1. H interstitial near the interfaces of a HfO₂/SiO₂/Si(110) gate stack, 2.7 Å into the amorphous SiO2 from interface 4, the lower (110) face of Si against SiO2, bonded to 1 O at charge +1, bonded to 1 H at charge -1: HISS (remark: one site in one model; the defect moves or rebonds away from this site; its depth differs with its charge; the same calculation in HSE06 missed its lab check) thermodynamic transition level ε(+1/-1) relative to the Si valence band maximum 1.13 eV
2. regular Si-Si bond with added 2 H near the interface of nitrided SiO2 on Si(001), at a depth of 1.2 Å in the Si from interface 1: HISS (remark: one site in one model; a metastable level in HSE06; the same calculation in HSE06 missed its lab check) thermodynamic transition level ε(+2/+1) relative to the Si valence band maximum 0.73 eV